| Crystal | Space group | System | Theory | Remark | Result |
|---|---|---|---|---|---|
| wurtzite GaN | P63mc | B on Ga's site, in its lowest form at each charge | HSE | not checked against measurements | (+/0) CTL above the VBM 0.03 eV; d(E$_T$ − E$_V$)/dp, +1/0 level -44 meV/GPa; d(E$_C$ − E$_T$)/dp, +1/0 level 82 meV/GPa |
| amorphous In-Ga-Zn oxide (In:Ga:Zn = 4:1:1) | - | O atom (bonded to 2 In and 1 Zn at 1.96 to 2.12 Å), defect-free, quenched sample 2 | HSE06 on r2SCAN geometries | such values missed their lab check; a learned potential made the glass | NQCC C_Q for ¹⁷O 6.11 MHz |
| NH$_2$/NH-terminated amorphous Si$_3$N$_4$ (4.3 NH$_2$/nm², 4.3 NH/nm²) | - | reaction Si(nBu)(OH)3 → C4H11O3Si* + H* (by O-H scission, opening one of the surface's Si-N bonds; Si(nBu)(OH)3 = butyltrihydroxysilane), 1.16 nm² surface unit cell | r2SCAN+rVV10 | crowded by its periodic images; one patch of a glass that a learned potential made; the slab has a lower form | q$_{Bader}$ of the reacting Si atom at the transition state 3.17 e; q$_{Bader}$ of the reacting N atom at the transition state -1.69 e; q$_{Bader}$ of the reacting O atom at the transition state -1.59 e; q$_{Bader}$ of the reacting H atom at the transition state 0.49 e |
| a single Ru adatom on one layer of pseudomorphic Cu on Rh(111) | - | - | r2SCAN+rVV10 | this method missed its lab check on metal adatoms; the adatom is metastable, as it's lower once it enters or rearranges the surface; it's partly embedded in the top layer; functionals disagree on its spin; the slab's magnetism may be an artefact; the added element's arrangement is assumed | energy change on adsorbing an isolated atom on the surface (negative if bound) -3.961 eV |
| stepped Ru(10-15) with one Ru atom at a depth of 2.3 Å replaced by B | - | - | r2SCAN+rVV10 on rescaled rev-vdW-DF2 geometries | the same calculation in rev-vdW-DF2 missed its lab check on pure metals | E$_{form}$(B_Ru) with respect to BH$_3$(g) − 3/2 H$_2$(g) and solid Ru 0.14 eV; energy of segregation from the corresponding site 3.9 Å deep to this site (negative if favorable) -0.87 eV |
| P42/nmc tetragonal ZrO$_2$ containing 6.25% germanium on the metal sites | - | epitaxially strained to the (001) plane of the polar phase at +2% biaxial strain, in its own lowest-energy orientation, single Zr$_{30}$Ge$_2$O$_{64}$ SQS | r2SCAN+rVV10 | the tetragonal cell is distorted, and is tetragonal only on average | average effective coordination number of Ge 4.0; average bond length of Ge 1.790 angstrom; average effective coordination number of Zr 6.2; average bond length of Zr 2.134 angstrom; average effective coordination number of O 2.9; average bond length of O 2.100 angstrom |
| fcc Cu(111) / fcc Rh(111) interface | - | stacking from bottom to top, 13:12 coincidence cell, strain ≤ 1.1%, close-packed rows rotated by 16° from one crystal to the next | r²SCAN | an idealized interface | net Bader charge per unit area of the lower Cu 1.2 e/nm²; Bader charge per area on the upper Rh (positive = electron loss) -1.2 e/nm² |
| monoclinic ZnGaInO$_4$ | #10 | Sn$_{In}$–O$_{i}$ pair, Ga and Zn ordered in rows, charge +1, C1 symmetry, atom: the defect's O, with 1 O, 1 Ga and 1 In as neighbours | r²SCAN | the structure may be metastable in r2SCAN | Einstein frequency along the stiffest axis (all other atoms fixed) 723 cm⁻¹; middle principal Einstein frequency of the atom with the rest of the lattice held fixed 586 cm⁻¹; Einstein-oscillator wavenumber ν̃_E for one atom vibrating along its axis of smallest force constant in an otherwise rigid lattice 198 cm⁻¹ |
| Hf(NEt2)4 adsorbed on bare β-Mo2N(001) | - | adsorbed without dissociation, 0.69/nm² | r2SCAN+rVV10 | the surface is metastable, as it has a lower form | largest C-H bond length change, adsorbed minus free molecule 0.025 angstrom |
| 180° domain wall on the (11-20) plane in wurtzite Al$_{0.917}$Yb$_{0.083}$N | - | armchair 180° wall, one random site decoration, 240 sites | r2SCAN+rVV10 | - | a-axis length of the single-domain crystal 3.155 angstrom; single-domain lattice parameter c 5.025 angstrom |
| dissociation of adsorbed BBB into B2* and B* on Si-terminated CoSi$_2$(111) | - | - | rev-vdW-DF2 | not checked against measurements; a pose that displaces a surface atom is lower | energy change of the surface reaction, each species adsorbed on its own -0.23 eV |
| intermediate in the aqueous oxidation of the Si-Si bond of Si(OH)2F-SiH3 (a cluster model of silicon) by peracetic acid | - | 3 further explicit waters, etchant at 1 mol/L, multistep oxidation; at this point: adduct | ωB97M-V/SMD//B3LYP-D4 | - | Si-Si WBO (bond to leaving group) 0.84; net atomic charge of the silicon centre from intrinsic atomic orbitals 1.56 e; IAO partial charge of the leaving silicon atom 0.29 e |
| gaseous Mo(NtBu)(NMe2)2 | - | name: (tert-butylimido)bis(dimethylamido)molybdenum | ωB97M-V without VV10//ωB97X-D3(BJ) | not checked against measurements; a ground state's spin is unsure | orientationally averaged static electronic polarizability 27.8 Å^3 |
| the aqueous equilibrium [Pt(OH)4(H2O)2] + Cl⁻ + H⁺ ⇌ [PtCl(OH)3(H2O)2] + H2O | - | - | ωB97M-V/SMD//B3LYP-D4 with no outer waters and a literature proton hydration energy | not checked against measurements, and ωB97M-V/SMD's mean absolute error on binding constants is 8.1 log units | common logarithm of the reaction equilibrium constant at 25 °C 12.7; standard Gibbs free energy of reaction at 25 °C -72.3 kJ mol⁻¹ |
| P21/c monoclinic phase of HfO$_2$ with Be dopants at 3.12% of cation sites and charge-neutralizing O vacancies at 1.56% of sites | - | epitaxially strained to the (001) plane of the polar phase at -2% biaxial strain, in its own lowest-energy orientation, single Hf$_{31}$BeO$_{63}$ SQS | GGA-PBEsol | not checked against measurements | smallest pseudocubic lattice constant 4.932 angstrom; b$_{pc}$ (a$_{pc}$ ≤ b$_{pc}$ ≤ c$_{pc}$) 5.125 angstrom; length of the longest pseudocubic cell edge 5.335 angstrom |
| diamond-cubic Ge | #227 | Va$_{Ge}$–H$_{i}$ pair, μ$_{tot}$(q = 0) = 1 μB, μ$_{tot}$(q = -1) = 0 μB | HSE | the spin is unsure | ΔQ (0/-1) 2.90 amu^½ Å; maximum ionic displacement between the 0 and -1 charge states 0.24 angstrom |
| perovskite (SrTiO$_3$)_8 containing 1 Ti-site Ga and 1 O-site F | - | lowest-energy config. found, stress = 0, SG Pm, pseudocubic a ≤ b ≤ c, single domain, 0 K, const. strain | r2SCAN+rVV10 with PBEsol's Born charges and ε∞ | this method missed its lab check; the cell is polar, so this may be a frozen ferroelectric's response; its symmetry isn't settled; omits the quantum motion that keeps real SrTiO3 non-polar | b-axis large-signal dielectric constant κ for a ±1 MV/cm field swing 143; induced polarisation along the b axis at 1 MV/cm 12.61 μC/cm2; charged energy density for a b-axis field of 1 MV/cm 5.02 J/cm³ |
| α-quartz SiO$_2$ | - | B$_{Si}$–B$_{Si}$ pair, charge-state-specific ground-state geometry | HSE | the supercell may bias an open shell's anisotropy; not checked against measurements | lowest principal value of the force dipole tensor at defect charge q = -1, Fermi level at the top of the valence band (positive when it dilates the crystal) -7.7 eV; P$_2$ (principal elastic dipole components ordered P$_1$ ≤ P$_2$ ≤ P$_3$, positive = expansive), q = -1, E$_F$ = E$_{VBM}$ -6.8 eV; largest elastic dipole eigenvalue at charge -1, Fermi energy at the valence-band maximum (positive if the lattice expands) -3.1 eV |
| V_O in a-Ga$_2$O$_3$ | - | average over samples, Fermi energy at the conduction band bottom, with respect to ½O$_2$ | r²SCAN | a learned potential made the glass; not checked against measurements | ΔE$_f$(min) + ΔE$_m$(long-range) for charge state +2 4.89 eV |
| gas-phase silyl group transfer between Ti(CH$_3$)Cl$_3$ and Si$_2$H$_6$ producing Ti(SiH$_3$)(CH$_3$)Cl$_2$ and SiH$_3$Cl | - | - | CCSD(T)//ωB97X-D3(BJ) | not checked against measurements | heat of reaction ΔH at 298 K 99.0 kJ mol⁻¹ |
| clean Cu(111) vs. amorphous SiO$_2$ with 4.1 OH/nm² | - | initial uptake of tetrakis(dimethylamido)hafnium after the inhibitor methanesulfonic acid (100 Pa; a full layer wherever it stays), precursor gas at 10 Pa | transition-state theory on optB88-vdW//r2SCAN+rVV10 (no better than guessing on published processes) | r2SCAN+rVV10 missed its lab check on sticking probabilities; first steps on ideal surfaces, not a film's selectivity; one patch of a glass that a learned potential made; the limits are for a further step that takes 1 s or no time; the slab has a lower form; this approach missed its lab check on selectivity; uptake on Cu(111) is rough; uptake on SiO2 is rough | minimum log10 ratio of the uptake rate on Cu(111) to that on SiO$_2$ at 150 °C -2.2; minimum log10 ratio of the uptake rate on Cu(111) to that on SiO$_2$ at 250 °C -3.5; upper bound on log10 of the uptake-rate ratio, Cu(111) to SiO$_2$, at 150 °C 17.4; upper bound on log10 of the uptake-rate ratio, Cu(111) to SiO$_2$, at 250 °C 15.8 |
| gaseous Zn(acac)2 | - | acac: acetylacetonato | PBE0-D3(BJ) | - | μ 0.00 D; ε$_{HOMO}$ -6.66 eV; calculated frontier orbital energy gap 5.40 eV; vibrational zero-point energy 592.5 kJ mol⁻¹; standard molar entropy at 298 K 556 J/(mol K); ω of the strongest IR band (harmonic) 1645 cm⁻¹ |
| zircon-type HfSiO$_4$ | - | Va$_{Si}$, charge -3, spin 1/2, about Cs symmetry, nucleus: Hf with 8 O at 1.91 to 2.35 Å, 4.5 Å from the atom with the most spin | HSE | this charge is never the stable one | local spin population from Voronoi analysis 0.001 electrons; d contribution to the site's PAW-sphere spin magnetisation 0.002 electrons |
| dissociative electron capture by gaseous AlH$_2$Br to give AlH$_2$⁻ and atomic bromine | - | - | CCSD(T)//ωB97X-D3(BJ) | not checked against measurements | thermochemical reaction threshold ΔE(0 K) 3.31 eV |